Computed values

| Compound | Space group | System | Method | Remark | Result |
|---|---|---|---|---|---|
| aqueous process that converts HCl + Ga(OH)2(NHGaF(OH)(H2O))(H2O) to Ga(OH)2(NH2)(H2O) + GaFCl(OH)(H2O) | - | 1 M in pure H2O, no dissociation, no explicit solvent waters | r2SCAN-D4/SMD//B3LYP-D4 | checked against only a few measurements | ΔrG(25 °C) -63.0 kJ mol⁻¹ |
| surface reaction WO2Cl2_ad → WO2Cl_ad + Cl_ad on Si-terminated WSi2(112) (tetragonal phase) in the presence of 7.2 coadsorbed H per nm² | - | simulation cell of 1.24 nm² in the surface plane | rev-vdW-DF2 | the saddle has no imaginary mode on a rigid slab; the layer rearranges into a higher form than its reference, and a lower one may exist | W-Cl separation at the saddle point for the dissociating bond 3.46 angstrom; net Bader charge of the adsorbate at the transition state -1.50 e; ZPE difference between transition state and initial state -0.01 eV |
| zinc-blende GaSb | - | Mn_{Ga}, defect conc. 1E20/cm3, q = -1, 5 unpaired e⁻, excl. free-carrier scattering | PBEsol (partly with r2SCAN force constants) + T-matrix and Boltzmann transport | the same calculation in r2SCAN missed its lab check on dopants that give free carriers; the defect's scattering is probably a little low; leaves out scattering by the defect's spin or reorientation; the host's gap nearly or wholly closes in this functional | phonon heat conductivity at a temperature of 200 K 24.2 W/(m·K); phonon heat conductivity at a temperature of 400 K 13.3 W/(m·K); phonon heat conductivity at a temperature of 600 K 8.90 W/(m·K) |
| the reaction SiH3CH3* → CH3* + SiH3* on Si-terminated IrSi(011) (axes b < a < c) precovered with 8.9 CH3 per nm² | - | 1.57 nm² cell | RPBE//rev-vdW-DF2 | the layer has a lower arrangement that the search missed; the barrier may be too high, as the path starts above the reactants' lowest state; counts from the reactant's rearranged layer; the top may be too high, as its layer is in a higher form than the reactant's; the barrier may be too low, as DFT didn't follow the whole path | ETS − E(separately adsorbed products) 1.92 eV; transition-state energy relative to the gas-phase reactant 3.71 eV |
| HfZrO4 | Pc | Ag on Hf's site, net spin 1 μB at charge -2 and 0 μB at charge -3 | HISS | the host also self-traps holes; such values missed their lab check | free-to-bound emission linewidth at 0 K (hole capture in charge state -3) 0.56 eV |
| tetragonal (P42/nmc) Hf0.5Zr0.5O2 with La on 9.38% of the cation sites and V on 9.38% of the cation sites | - | stress-free, one quasi-random Hf13Zr13La3V3O64 cell | r2SCAN+rVV10 | the tetragonal cell is distorted, and is tetragonal only on average | cell volume per cation 34.38 Å³ |
| Si–F bond cleavage in Si(OH)3-F by H2O in aqueous solution | - | neat H₂O, associative path, 6 added explicit H₂O | LC-ωPBE-D3(BJ)/SMD//B3LYP-D4 | this method missed its lab check | ΔG‡ at 25 °C (maximum rise in G from the reactants or any prior minimum) 64.4 kJ mol⁻¹; base-10 logarithm of the per-bond Eyring rate (s⁻¹) in neat water at 25 °C 1.5 |
| ZrN | Fm-3m | Fe migration by the vacancy mechanism, on Zr's site, paired with a vacancy of Zr | DFT (r2SCAN) | - | QTAIM charge of Fe in the ground-state configuration 1.10 e; magnetic moment of Fe in the lowest-energy state 3.26 μB; relaxation volume in the lowest-energy state -6.5 Å³; shortest Fe-N distance in the lowest-energy state 2.24 angstrom |
| the reactant complex of the gas-phase ligand exchange Cu(P(CH3)3)(acac) + SiH3N(CH3)2 → Cu(N(CH3)2)(P(CH3)3) + SiH3OC(CH3)(CHC(CH3)(O)) | - | singlet; acac: acetylacetonate | ωB97M-V//ωB97X-D3(BJ) | not checked against measurements | H_rel (298 K, separated reactants as zero) -44.2 kJ mol⁻¹ |
| thermal ALD cycle [RhCl(CO)2]2/purge/NH3/purge for Rh growth on Rh(100) | - | doses: 10 Pa for 2 s then 100 Pa for 10 s, with 5 s purges | a mean-field microkinetic model on rev-vdW-DF2 (worse than guessing on published processes) | this model missed its lab check; depends on steps whose barriers are unknown; the model has no sink for the precursor's carbon, so any that stays limits growth; no sign that the precursor is stable; saturation is unsure, as dense layers rebuild the surface; rests on which adsorbates are assumed to crowd each other | maximum deposition temperature within the ALD window, scanned from 50 to 400 °C 200 °C |
| a-InGaZnO (In:Ga:Zn = 1:3:6) | - | O atom (bonded to 2 Ga and 1 Zn; 3.56 Å from the defect) at interstitial H (charge -1; as H on metal; nearest metals Zn at 1.7 Å, Zn at 1.9 Å, Zn at 2.0 Å, Zn at 3.1 Å and Zn at 3.4 Å) | HSE06 on r2SCAN geometries | such values missed their lab check; a learned potential made the glass; usually not the lowest form at this charge; includes a lasting rearrangement of the glass | C_Q(¹⁷O) 5.24 MHz |
| gaseous Ni(CH3S)Cl | - | - | ωB97X-D3(BJ) | - | permanent dipole moment 3.39 D |
| beta-Ga2O3 | C2/m | Zn_{Ga}-Sn_{Ga} associate, charge +1, spin 1/2, on the Ga site with 4 O at a mean 1.84 Å and the Ga site with 6 O at a mean 2.00 Å, about Cs symmetry, nucleus: O with 2 Ga at 1.80 to 1.88 Å and 1 Zn at 1.87 Å, 2.99 Å from the atom with the most spin, mean of 2 alike | hybrid DFT (HSE06) | - | principal component of A(¹⁷O) with the smallest absolute value 1.37 MHz; ¹⁷O HFC principal value Aii (second largest in magnitude) 1.46 MHz; principal component of A(¹⁷O) with the largest absolute value -9.67 MHz; core-polarization contribution to the ¹⁷O isotropic hyperfine coupling constant 2.86 MHz |
| Si(100)-(2×1):Cl with Cl–Si–Si–Cl dimers | - | F atom (bonded to Si of the surface; 1.4 Å below the adsorbate-free surface's top heavy atom) of reacted SF4 (split into F2S (with no bond to the surface) and 2 × F (on Si)), surface coverage 0.85 nm⁻² | r2SCAN ΔSCF on r2SCAN+rVV10 geometries | its lab check passed, but had no case like this; other products may be lower | BE(F 1s) relative to E_vac of the surface prior to adsorption (single-line experimental calibration) 691.57 eV |
| 4H-SiC (P63mc) with O on 1.56% of the C sites (7.6×10²⁰ cm⁻³) | - | periodic array of neutral dopants, site beside 4 Si (quasi-cubic), at the undoped r2SCAN lattice, site symmetry m | DFT (r2SCAN) | not checked against measurements; another form is close in energy, and other methods may prefer it | relative c-axis expansion expected on cell optimization 0.142 %; fractional change in lattice spacing normal to c if the supercell were relaxed 0.036 %; doping-induced linear strain coefficient β (ε = βN) 0.94 Å³; calculated shift in band-gap energy when only the dopants' lattice strain is included -0.005 eV |
| Ga-doped InP (F-43m, 3.1×10²⁰ cm⁻³, 1.56% of In sites substituted) | - | ordered array of neutral impurities with -43m local symmetry, at the pure host's r2SCAN+rVV10 lattice parameters | DFT (r2SCAN) | not checked against measurements | mean NN distance dNN of Ga 2.402 angstrom; shift of Ga away from its nominal lattice site 0.00 angstrom; average first-nearest-neighbor (1NN) distance at the host site prior to substitution 2.549 angstrom |
| adlayer of NH3 on the Al-terminated (110) surface of D0₂₃-type ZrAl3 | - | simulation cell of 1.47 nm² in the surface plane | rev-vdW-DF2 | - | surface work function at 0.7 adsorbates/nm² 3.61 eV; average net Bader charge on each adsorbate at 0.7 nm^-2 -0.05 e; surface work function at 2.7 adsorbates/nm² 2.33 eV; average net Bader charge on each adsorbate at 2.7 nm^-2 -0.11 e; surface work function at 4.1 adsorbates/nm² 2.18 eV; average net Bader charge on each adsorbate at 4.1 nm^-2 -0.18 e |
| reaction NiCp(NO)* → Ni(NO)* + (Cp)* on Ni-terminated δ-Ni2Si(100) (axes b < a < c) precovered with 7.6 H per nm² | - | simulation cell of 1.05 nm² in the surface plane | RPBE//rev-vdW-DF2 | the layer rearranges into a higher form than its reference, and a lower one may exist; the barrier may be too high, as the path starts above the reactants' lowest state | forward activation barrier from the adsorbed reactant 1.89 eV |
| amorphous In-Ga oxide (In:Ga = 1:2) | - | O atom (of a hydroxyl; neighbours Ga at 1.98 Å (which has 5 O), In at 2.16 Å (6 O), In at 2.51 Å (7 O); H at 1.002 Å; 1.0 Å from the defect) at interstitial H (charge +1; as a hydroxyl; nearest metals Ga at 2.3 Å, Ga at 2.4 Å, In at 2.5 Å, Ga at 3.0 Å and In at 3.0 Å), 1 eV broadening, energy scale calibrated to ZnO's measured peak | LAK with a full core hole on r2SCAN geometries | such values missed their lab check; a learned potential made the glass | oxygen K-edge XAS onset (0.25 Mb cross-section threshold) 533.63 eV; absorption-weighted mean photon energy ⟨E⟩ at the O K edge from 528 to 548 eV 539.70 eV; O K-edge absorption peak energy (single peak) 538.6 eV |
| ordered Mg0.5Zn0.5O | Pmc21 | W_{Zn}, ordered alloy, chemical potentials referenced to the elemental phases | rev-vdW-DF2 with HSE06 band edges | an unsure finite-size correction; not checked against measurements | defect formation energy with EF halfway between the VBM and CBM 0.63 eV; equilibrium charge state for a mid-gap Fermi level 3 e |
| amorphous InGaZnO4 quenched at 3 K/ps | - | O atom (of a hydroxyl; neighbours Ga at 1.89 Å (which has 4 O), Zn at 2.03 Å (4 O), Zn at 2.13 Å (5 O); H at 1.018 Å; 1.02 Å from the defect) at interstitial H (charge +1; as a hydroxyl; nearest metals Ga at 2.2 Å, Zn at 2.4 Å, Zn at 2.4 Å, Zn at 2.5 Å and In at 2.7 Å) | HSE06 on r2SCAN geometries | such values missed their lab check; a learned potential made the glass; the sign means little, as η is near 1 | C_Q(¹⁷O) 3.88 MHz; η (EFG) 0.87 |
| MoSSe bilayer, AbA AbA stacked, layers S-Mo-Se (lower) and Se-Mo-S (upper) counted from the bottom | - | strain: +4% biaxial, stacking order: bottom → top, anions: uppercase | r2SCAN+rVV10 | not checked against measurements | ΔE_tot w.r.t. AbA BcB stacking 75.27 meV per unit cell; interlayer distance between facing atomic planes 3.880 angstrom |
| a-InGaZnO (In:Ga:Zn = 1:3:2) | - | O atom (neighbours Ga at 1.88 Å (which has 5 O), Zn at 1.99 Å (4 O), Ga at 2.09 Å (4 O), In at 2.24 Å (6 O); 3.84 Å from the defect) at interstitial H (charge -1; as H on metal; nearest metals Ga at 1.8 Å, In at 1.9 Å, Ga at 3.1 Å, Ga at 3.3 Å and Ga at 3.3 Å) | HSE06 on r2SCAN geometries | such values missed their lab check; a learned potential made the glass; usually not the lowest form at this charge; includes a lasting rearrangement of the glass | C_Q(¹⁷O) 2.93 MHz; η (EFG) 0.66 |
| anatase TiO2 | - | Co_{Ti}, charge -1, spin 2, about Cs symmetry, nucleus: Ti with 6 O at 1.87 to 2.00 Å, 3.78 Å from the atom with the most spin | DD-PBE0 on HSE06 geometries | hardly checked against measurements for such a metal | A_iso(⁴⁷Ti) -0.94 MHz; A_dip(⁴⁷Ti) (A∥ = A_iso + 2A_dip) -0.24 MHz |